C6H16CoN10O8 (P-1), +3.6% biaxial strain in the (001) plane, other dimensions held by PBEsol+DMFT -> maximum PM-phase persistent d-shell moment 2.887 Bohr magnetons, highest instantaneous on-site magnetic moment of the d electrons 2.907 Bohr magnetons
tetragonal W2FePt9 (P4/mmm, #123) by GGA-PBEsol -> wavenumber of the lowest-lying optical phonon at the Brillouin zone centre (negative if imaginary) 60.80 1/cm
tetragonal CrCoCuSn (P4/nmm, #129) by MS1 -> net magnetization 1.1 μ_B/atom
cubic ScNi2Cd (Fm-3m, #225) by WC -> average DOS within approximately ±0.2 eV of the Fermi level 0.721 states/eV per atom, average vF 4.673 10⁵ m/s